Formula; observed; Functional; Crystallographic density D_x [g cm⁻³]; Signed distance to the hull of all other phases (positive above) [meV atom⁻¹]
B-type Sm2O3; density = 7.43 g/cm³ (monoclinic); r2SCAN; 7.74; 14